r2SCAN predicts that Hf$_{4}$SnC$_{2}$S in P-6m2, no. 187 has a real part of the dielectric constant at a wavelength of 633 nm of -2.3 and a dielectric loss factor ε″ at 633 nm wavelength of 16. r2SCAN gives Sr2Pd3Zn4Al in P-4m2 a real part of the dielectric constant at a wavelength of 633 nm of -12 and a dielectric loss factor ε″ at 633 nm wavelength of 12. r2SCAN gives EuOsIrSi2 in I-4m2 a real part of the dielectric constant at a wavelength of 633 nm of 5.7 and a dielectric loss factor ε″ at 633 nm wavelength of 13. r2SCAN predicts that intermetallic MgNiIr$_{2}$ in Cm, no. 8 has a real part of the dielectric constant at a wavelength of 633 nm of -7.2 and a dielectric loss factor ε″ at 633 nm wavelength of 30. r2SCAN predicts that intermetallic AuZn$_{2}$Ga$_{8}$ in C2/m, no. 12 has a real part of the dielectric constant at a wavelength of 633 nm of -24 and a dielectric loss factor ε″ at 633 nm wavelength of 34. r2SCAN gives platinum tin antimonide (Pt$_{9}$SnSb$_{2}$) in P2/m, no. 10 a real part of the dielectric constant at a wavelength of 633 nm of 19 and a dielectric loss factor ε″ at 633 nm wavelength of 35. r2SCAN gives calcium iridium silicide (Ca$_{2}$Ir$_{2}$Si) in C2/c, no. 15 a real part of the dielectric constant at a wavelength of 633 nm of 3.6 and a dielectric loss factor ε″ at 633 nm wavelength of 13. r2SCAN gives HfTi5C4 in C2/m a real part of the dielectric constant at a wavelength of 633 nm of 3.3 and a dielectric loss factor ε″ at 633 nm wavelength of 14. r2SCAN predicts that lanthanum cobalt germanide (LaCoGe$_{3}$) in I4mm, no. 107 has a real part of the dielectric constant at a wavelength of 633 nm of 3.1 and a dielectric loss factor ε″ at 633 nm wavelength of 29. r2SCAN gives BaLaPd10 in Pmmm a real part of the dielectric constant at a wavelength of 633 nm of -3.5 and a dielectric loss factor ε″ at 633 nm wavelength of 20. r2SCAN gives intermetallic LaIn$_{6}$Sn in Cmmm, no. 65 a real part of the dielectric constant at a wavelength of 633 nm of -26 and a dielectric loss factor ε″ at 633 nm wavelength of 20. r2SCAN+rVV10 gives yttrium tin antimonide (Y$_{2}$SnSb) in Cmcm, no. 63 a real part of the dielectric constant at a wavelength of 633 nm of 9.7 and a dielectric loss factor ε″ at 633 nm wavelength of 14. r2SCAN predicts that yttrium iridium silicide (Y$_{2}$Ir$_{3}$Si$_{5}$) in Ibam, no. 72 has a real part of the dielectric constant at a wavelength of 633 nm of 3.2 and a dielectric loss factor ε″ at 633 nm wavelength of 13. r2SCAN predicts that intermetallic TaNi$_{6}$Cu in P-6m2, no. 187 has a real part of the dielectric constant at a wavelength of 633 nm of -5.3 and a dielectric loss factor ε″ at 633 nm wavelength of 29. r2SCAN predicts that intermetallic Ca$_{4}$Pd$_{2}$Ga$_{3}$ in C2/m, no. 12 has a real part of the dielectric constant at a wavelength of 633 nm of -9.9 and a dielectric loss factor ε″ at 633 nm wavelength of 14. r2SCAN gives Ca3Ga2Si2 in Immm a real part of the dielectric constant at a wavelength of 633 nm of 13 and a dielectric loss factor ε″ at 633 nm wavelength of 12. r2SCAN predicts that intermetallic Ba$_{8}$PtAu$_{4}$ in R-3m, no. 166 has a real part of the dielectric constant at a wavelength of 633 nm of -6.7 and a dielectric loss factor ε″ at 633 nm wavelength of 7.7. r2SCAN predicts that copper manganese antimonide (Cu$_{2}$MnSb) in P4/mmm, no. 123 has a real part of the dielectric constant at a wavelength of 633 nm of 1.4 and a dielectric loss factor ε″ at 633 nm wavelength of 23. r2SCAN predicts that zirconium rhodium silicide (ZrRhSi$_{3}$) in Cmmm, no. 65 has a real part of the dielectric constant at a wavelength of 633 nm of 7.5 and a dielectric loss factor ε″ at 633 nm wavelength of 19. r2SCAN predicts that intermetallic BaPd$_{2}$In$_{2}$ in P4/nmm, no. 129 has a real part of the dielectric constant at a wavelength of 633 nm of -11 and a dielectric loss factor ε″ at 633 nm wavelength of 12. r2SCAN predicts that intermetallic SrAg$_{6}$Al$_{6}$ in Immm, no. 71 has a real part of the dielectric constant at a wavelength of 633 nm of -14 and a dielectric loss factor ε″ at 633 nm wavelength of 23. r2SCAN predicts that magnesium gold antimonide (MgAu$_{5}$Sb) in P4/mmm, no. 123 has a real part of the dielectric constant at a wavelength of 633 nm of -19 and a dielectric loss factor ε″ at 633 nm wavelength of 11. r2SCAN gives yttrium gallium telluride (Y$_{4}$Ga$_{2}$Te) in I-42d, no. 122 a real part of the dielectric constant at a wavelength of 633 nm of 0.86 and a dielectric loss factor ε″ at 633 nm wavelength of 12. r2SCAN gives Ag7Ge in Fm-3m a real part of the dielectric constant at a wavelength of 633 nm of -21 and a dielectric loss factor ε″ at 633 nm wavelength of 9.8. r2SCAN gives lanthanum ruthenium gold carbide (La$_{2}$RuAuC) in P4/mmm, no. 123 a real part of the dielectric constant at a wavelength of 633 nm of -4.7 and a dielectric loss factor ε″ at 633 nm wavelength of 18. r2SCAN gives YRh12B6 in R-3m a real part of the dielectric constant at a wavelength of 633 nm of -3.2 and a dielectric loss factor ε″ at 633 nm wavelength of 28. r2SCAN predicts that intermetallic NiCu$_{6}$Zn$_{12}$ in R-3, no. 148 has a real part of the dielectric constant at a wavelength of 633 nm of -16 and a dielectric loss factor ε″ at 633 nm wavelength of 33. r2SCAN predicts that strontium magnesium rhodium arsenide (Sr$_{2}$MgRh$_{3}$As$_{4}$) in P-4m2, no. 115 has a real part of the dielectric constant at a wavelength of 633 nm of -5.3 and a dielectric loss factor ε″ at 633 nm wavelength of 7.8. r2SCAN predicts that intermetallic Nb$_{12}$ZnSn$_{3}$ in Pmmm, no. 47 has a real part of the dielectric constant at a wavelength of 633 nm of -1.7 and a dielectric loss factor ε″ at 633 nm wavelength of 27. r2SCAN gives rhodium zinc germanide (Rh$_{3}$Zn$_{2}$Ge$_{2}$) in R-3m, no. 166 a real part of the dielectric constant at a wavelength of 633 nm of -2.4 and a dielectric loss factor ε″ at 633 nm wavelength of 20. r2SCAN gives intermetallic Fe$_{2}$Ni$_{3}$Rh in Cmmm, no. 65 a real part of the dielectric constant at a wavelength of 633 nm of -5.3 and a dielectric loss factor ε″ at 633 nm wavelength of 34. r2SCAN+rVV10 gives Ba$_{2}$La$_{4}$Sb$_{3}$O$_{2}$ in I4/mmm, no. 139 a real part of the dielectric constant at a wavelength of 633 nm of 5.5 and a dielectric loss factor ε″ at 633 nm wavelength of 4.5.